Calculated properties

CaPb3Te2Br4 (Pm)
functional: r²SCAN
remark: doubtful: it includes the strain energy of another functional's geometry
ΔH_mix relative to Pb2TeBr2 (R-3m) and Ca2TeBr2 (R-3m): -1.663 meV per atom